Compound  Symmetry  Method  Result
Mg₂PdZnGa  P2₁/m  r2SCAN meta-GGA  cell volume per atom 17 Å³/atom
La₂Pd₂Bi  P4/mbm  r2SCAN+rVV10  lanthanum electric field gradient (Vzz) -3.55 ×10²¹ V/m²; EFG asymmetry parameter η at the La site 0.87; magnitude of the La quadrupole coupling constant 17.7 MHz; maximum lanthanum nuclear quadrupole resonance (NQR) frequency 3.48 MHz; palladium electric field gradient (Vzz) 12.4 ×10²¹ V/m²; EFG asymmetry parameter η at the Pd site 0.10